DFT results

- SnV2O6 (space group P-31m, no. 162), neutral vanadium vacancy defect (Va_V), simulation box of 27 atoms: PBEsol density of states within about 0.4 eV of the Fermi energy 0.359 states/eV per atom, total magnetic moment per cell 0.005 μB, max. atomic spin moment ms 0.002 μB
- ZnGa3Al12 (space group P4/mmm), In substituting for Al (site 3 of 5), 1 in 24: r2SCAN+SOC density of states within about 0.4 eV of the Fermi energy 0.343 states/eV per atom
- Sn2AuRh (space group P-3m1, no. 164): r²SCAN density of states within about 0.4 eV of the Fermi energy 0.441 states/eV per atom
- CuAu4 (space group I4/mmm, no. 139), Pt on the Au site (Pt_Au) (next to 8 Au and 4 Cu), substituted fraction x = 1/20: LDA (remark: doubtful: the k-mesh, or the interpolation on it, may be too coarse) density of states within about 0.4 eV of the Fermi energy 0.260 states/eV per atom
- Sn5La2 (space group P2/m, no. 10), neutral N interstitial (N_i), simulation box of 28 atoms: HSE06 density of states within about 0.4 eV of the Fermi energy 0.409 states/eV per atom
- Co4Fe8SiGe3 (space group P-43m, no. 215): PBEsol density of states within about 0.4 eV of the Fermi energy 0.629 states/eV per atom, spin polarization ratio near the Fermi energy 2.42 %, max. atomic spin moment ms 2.706 μB, enthalpy of mixing ΔH_mix from the F-43m end members Fe2CoGe and Fe2CoSi 1.582 meV/atom
- CuHf4Si (space group P4/mcc, no. 124), Nb on the Hf site (Nb_Hf), substituted fraction x = 1/16: HSEsol density of states within about 0.4 eV of the Fermi energy 0.686 states/eV per atom
- Pt2RhB (space group Pmmn, no. 59), neutral Rh vacancy defect (Vac_Rh), simulation box of 32 atoms: HSE12s density of states within about 0.4 eV of the Fermi energy 0.460 states/eV per atom
- ZrHfCN (space group P4mm, no. 99), neutral N vacancy defect (Vac_N) (next to 2 Hf and 4 Zr), simulation box of 48 atoms: HSEsol density of states within about 0.4 eV of the Fermi energy 0.185 states/eV per atom
- Al3Co4Si (space group R3, no. 146): N12 density of states within about 0.4 eV of the Fermi energy 0.824 states/eV per atom
- Pt3Rh (space group I4/mmm, no. 139), Au on the Rh site (Au_Rh), substituted fraction x = 1/8: HSE06 density of states within about 0.4 eV of the Fermi energy 1.199 states/eV per atom
- Heusler SnCo2Mn, Nb on the Sn site (Nb_Sn), substituted fraction x = 1/8: PBEsol density of states within about 0.4 eV of the Fermi energy 0.420 states/eV per atom, spin polarization ratio near the Fermi energy 50.06 %, total magnetic moment per cell 41 μB, max. atomic spin moment ms 3.340 μB
- Al12NbZr3 (space group P4mm, no. 99): r2SCAN+SOC density of states within about 0.4 eV of the Fermi energy 0.275 states/eV per atom
- NiIr6Ru (space group P4/mmm, no. 123), neutral Ir vacancy defect (Vac_Ir) (next to 8 Ir and 4 Ni), simulation box of 32 atoms: AM05 density of states within about 0.4 eV of the Fermi energy 1.146 states/eV per atom
- Ag, Gd at a substitutional site (Gd_Ag), substituted fraction x = 1/27: PBEsol (remark: doubtful) density of states within about 0.4 eV of the Fermi energy 0.373 states/eV per atom, spin polarization ratio near the Fermi energy -22.37 %
- Ag5Pt4 (space group I4/mmm, no. 139), neutral Pt vacancy defect (Vac_Pt), simulation box of 27 atoms: r2SCAN-L density of states within about 0.4 eV of the Fermi energy 0.609 states/eV per atom
- ZnCoSc (space group P31m, no. 157): r²SCAN density of states within about 0.4 eV of the Fermi energy 0.735 states/eV per atom
- 1T-VS2 (space group P-3m1, no. 164): r²SCAN density of states within about 0.4 eV of the Fermi energy 0.547 states/eV per atom, spin polarization ratio near the Fermi energy 69.11 %, max. atomic spin moment ms 1.090 μB
- AuYSi (space group Pnma, no. 62), neutral H interstitial (H_i), simulation box of 24 atoms: r²SCAN density of states within about 0.4 eV of the Fermi energy 0.346 states/eV per atom
- AlMn (space group Pm-3m, no. 221), Mg on the Mn site (Mg_Mn), substituted fraction x = 1/16: PBEsol density of states within about 0.4 eV of the Fermi energy 0.902 states/eV per atom, spin polarization ratio near the Fermi energy -69.33 %, max. atomic spin moment ms 2.494 μB
- TbC3O6H3 (space group R3m), neutral H vacancy, 26-atom cell: r²SCAN (remark: doubtful: the cells may be in different spin or electronic states, so their differences needn't come from the stated change) density of states within about 0.4 eV of the Fermi energy 0.048 states/eV per atom, spin polarization ratio near the Fermi energy -75.81 %
- Zr2Nb3Fe (space group R-3m), Mn substituting for Nb, 1 in 12: HSE12s (remark: doubtful: it relaxed to a cell whose proportions differ from the given one's by over 8%) density of states within about 0.4 eV of the Fermi energy 0.815 states/eV per atom, spin polarization ratio near the Fermi energy 9.14 %, total magnetic moment per cell 6.446 μB, max. atomic spin moment ms 4.220 μB
- BiRh2MgO6 (space group R3, no. 146): HSE06 density of states within about 0.4 eV of the Fermi energy 0.239 states/eV per atom
- Fe4Co2PtNi (space group P4/mmm), neutral H interstitial, 32-atom cell: r²SCAN density of states within about 0.4 eV of the Fermi energy 0.761 states/eV per atom, spin polarization ratio near the Fermi energy -65.95 %, total magnetic moment per cell 62.67 μB, max. atomic spin moment ms 2.924 μB
- Mg2AuGa2 (space group C2/m), Hg substituting for Au, 1 in 6: HSE06 density of states within about 0.4 eV of the Fermi energy 0.262 states/eV per atom
- CrTi3Zr2N6 (space group P-1, no. 2), Hf on the Zr site (Hf_Zr), substituted fraction x = 1/4: r²SCAN density of states within about 0.4 eV of the Fermi energy 0.383 states/eV per atom, spin polarization ratio near the Fermi energy -11.18 %, total magnetic moment per cell 3.65 μB, max. atomic spin moment ms 2.310 μB
- IrCoRhAl4 (space group Amm2): SCAN density of states within about 0.4 eV of the Fermi energy 0.387 states/eV per atom
- Zr4Hf2CN5 (space group Pmmm, no. 47): HSE06 density of states within about 0.4 eV of the Fermi energy 0.271 states/eV per atom
- Al10Zn4TiZr (space group P-1, no. 2): HSE06 density of states within about 0.4 eV of the Fermi energy 0.251 states/eV per atom, enthalpy of mixing ΔH_mix from the C2/m end members TiZn2Al5 and ZrZn2Al5 6.657 meV/atom
- Pt3ZrSe5Te3 (space group P3m1, no. 156), neutral Se vacancy defect (Vac_Se) (site 1 of 5), simulation box of 36 atoms: optB88-vdW density of states within about 0.4 eV of the Fermi energy 0.352 states/eV per atom
- V4AuSiC2 (space group P-6m2): optB88-vdW density of states within about 0.4 eV of the Fermi energy 0.718 states/eV per atom
- UFe8Al4 (space group I4/mmm), Co substituting for Fe (site 2 of 2), 6.25% Co: PBEsol (remark: doubtful) density of states within about 0.4 eV of the Fermi energy 1.099 states/eV per atom, spin polarization ratio near the Fermi energy -18.58 %, max. atomic spin moment ms 1.754 μB